When La5RuSi2 (space group Pbam) is calculated with r²SCAN, the permittivity at 633 nm (ε1) is 2.4 and the permittivity at 633 nm (ε2) is 20.
We ran r²SCAN on Ir2In3 (space group P-3m1) and found that its permittivity at 633 nm (ε1) is -1.9 and its permittivity at 633 nm (ε2) is 11.
When BaLaMg2 (space group P4/mmm) is calculated with r²SCAN, the permittivity at 633 nm (ε1) is -3.5 and the permittivity at 633 nm (ε2) is 14.
When SnTe (space group Pm-3m) is calculated with r²SCAN+rVV10, the permittivity at 633 nm (ε1) is 14 and the permittivity at 633 nm (ε2) is 16.
When ZrCoNiAl (space group F-43m) is calculated with r²SCAN, the permittivity at 633 nm (ε1) is 11 and the permittivity at 633 nm (ε2) is 32.
We ran r²SCAN on TbOs2Si2 (space group I4/mmm) and found that its permittivity at 633 nm (ε1) is 0.37 and its permittivity at 633 nm (ε2) is 8.4.
When AgScTe3 (space group P21/m) is calculated with r²SCAN+rVV10, the permittivity at 633 nm (ε1) is 15 and the permittivity at 633 nm (ε2) is 8.8.
We ran r²SCAN on Zr4Zn2S (space group C2/m) and found that its permittivity at 633 nm (ε1) is -0.39 and its permittivity at 633 nm (ε2) is 17.